| Crystal | Case | Method | Remark | non-dissociative adsorption energy (negative if bound) [eV] |
|---|---|---|---|---|
| bare (110) face of tungsten | bis(acetylacetonato)dioxomolybdenum adsorbed on a full inhibitor layer of aniline (bound by aniline → C6H6N* + ½ H2; 2.7 per nm²), 1.48 nm² surface unit cell | rev-vdW-DF2//r2SCAN+rVV10 | not checked against measurements | -2.28 |
| bare (0001) face of ruthenium | bis(cyclopentadienyl)dimethylhafnium adsorbed on a full inhibitor layer of acetic acid (bound by AcOH → C2H3O2* + ½ H2; 7.6 per nm²), less one molecule per cell,, 1.57 nm² surface unit cell | rev-vdW-DF2//r2SCAN+rVV10 | not checked against measurements | -0.42 |
| OH-terminated disordered RuO2 layer on Ru(0001) at 3.8 OH/nm², modelling native ruthenium oxide | H2O adsorbed on a full inhibitor layer of acetylacetone (enol) (bound by Hacac + OH* → C5H7O2* + H2O; 2.5 per nm²), 1.57 nm² surface unit cell | rev-vdW-DF2//r2SCAN+rVV10 | r2SCAN+rVV10 missed its lab check on layers' densities and losses; its electronic state is in doubt; one patch of a glass that a learned potential made | -0.99 |
| (-111) facet of monoclinic HfO2 bearing 2.3 terminal and 6.9 bridging chlorine atoms per square nanometer | tetrakis(ethylmethylamido)hafnium adsorbed, 1.31 nm² surface unit cell | HSE06-D3(BJ)//r2SCAN+rVV10 | not checked against measurements; includes the strain of a crowded layer | -1.01 |
| amorphous Al2O3 surface with an OH density of 7.2 nm⁻² | GaCl3 adsorbed on a full inhibitor layer of aniline (bound by aniline + OH* → C6H6N* + H2O; 4.5 per nm²), less one molecule per cell,, 1.11 nm² surface unit cell | rev-vdW-DF2//r2SCAN+rVV10 | not checked against measurements; it binds more strongly between the inhibitors; one patch of a glass that a learned potential made; the slab has a lower form | -1.03 |
| bare TiN(100) | tricarbonyl(trimethylenemethane)ruthenium adsorbed on a full inhibitor layer of pinacolborane (bound by HBpin → HBpin*; 2.2 per nm²), less one molecule per cell,, 1.78 nm² cell | rev-vdW-DF2//r2SCAN+rVV10 | not checked against measurements; its electronic state is in doubt; the inhibitors move aside, over an unknown barrier | -0.99 |
| methylated amorphous SiO2 (a model of SiOCH), with 2.8 Si-CH3 and 1.4 OH per nm², carrying the product of O-H* + CoCp2 → O-Co(C5H5)* + CpH | H2 adsorbed, 1.45 nm² surface unit cell | optB88-vdW//r2SCAN+rVV10 | not checked against measurements; one patch of a glass that a learned potential made; the precursor's own reaction is doubtful; the slab may have a lower form | -0.64 |
| bare Cu(111) | bis(hexafluoroacetylacetonato)copper adsorbed on a full inhibitor layer of butanethiol (bound by BuSH → C4H9S* + ½ H2; 6.1 per nm²), less one molecule per cell,, 1.48 nm² cell | r2SCAN+rVV10 | not checked against measurements; the adsorbed precursor is ionized, so this holds only at about one per cell | -1.15 |
| wurtzite CoO(0001) with 5.7 bridging OH per nm² (a model of cobalt's native oxide), carrying the product of O-H* + Mo(NtBu)2(NMe2)2 → O-Mo(NtBu)2(NMe2)* + HNMe2 | H2 adsorbed, 1.40 nm² cell | r2SCAN+rVV10 | not checked against measurements; the reference surface relaxed to a lower form | -0.07 |
| model native oxide of W: a-WO3, 4.1 OH nm⁻² | tricarbonyl(cycloheptatriene)molybdenum adsorbed, 1.46 nm² surface unit cell | rev-vdW-DF2//r2SCAN+rVV10 | not checked against measurements; one patch of a glass that a learned potential made | -0.80 |
| β-Si3N4(0001) with 6.0 Si-H and 6.0 NH per nm² | MoCl5 adsorbed, 1.50 nm² cell | ωB97M-V//r2SCAN+rVV10 | not checked against measurements; includes a rearrangement of the surface; the adsorbed molecule has a nearly broken bond | -1.95 |
| AlN(0001), with NH2 on three in four of the top Al atoms and NH3 on the rest, carrying the product of RuCpEt(CO)2 → Ru(C5H5)Et(CO)* + CO | H2 adsorbed, 1.00 nm² surface unit cell | r2SCAN+rVV10 | not checked against measurements; the polar slab has an unscreened field; the precursor's own reaction is doubtful | -0.09 |